DFT results

K2Li3LuO4 (P-1) / HSE06 / calculated minimum vertical gap between the valence and conduction bands: 4.96 eV
CsBi3S5 (Pnma, #62) / r²SCAN / optical permittivity ε_opt: 8.65
MgS2O7 (P-1) / r2SCAN+rVV10 / crystallographic density D_x: 2.55 g/cm^3 / energy above the convex hull of competing phases: -62 meV atom⁻¹ / E_coh per atom: 4.62 eV/atom
KTlTe3 (Imm2, #44) / HSE06 / calculated band gap: 1.08 eV
InAsO4·H2O (P-1, #2) / HSE06 / calculated minimum vertical gap between the valence and conduction bands: 4.48 eV
GaGeVO6 (C2) / r²SCAN / enthalpy of formation: -2.10 eV/atom
LiTi3N4 (Pm-3m) / r²SCAN / total magnetic moment per atom: 0.00 μ_B/atom
NaBF4 (I-42m, #121) / r²SCAN / d_h: 0.0 pC/N / maximum shear piezoelectric coefficient: 8.9 pC/N / maximum thickness-shear electromechanical coupling coefficient k²: 4.0 %
quartz-type BAsO4 / r²SCAN (remark: without LO-TO splitting) / ω_max(Γ): 1115 1/cm
BeGaBO4 (I-4, #82) / HSE06 / mean atomic volume: 8.7 Å³/atom
LaAl2Si2 (P-3m1) / r²SCAN / electrical resistivity due to phonon scattering at room temperature along the least resistive direction: 14.79 μΩ-cm / ratio of the largest to the smallest principal resistivity: 5.97 / ρ_ph(77 K) from Ziman's formula with r2SCAN: 2.78 μΩ-cm / temperature coefficient of the phonon-limited resistivity at room temperature in r2SCAN: 0.38 % per K / Drude mean free time of electrons at room temperature from the r2SCAN functional: 12.6 fs / r2SCAN plasma frequency: 4.36 eV
ICl3 (P-1, #2) / DD-RSH-CAM with spin-orbit coupling / calculated band gap: 3.64 eV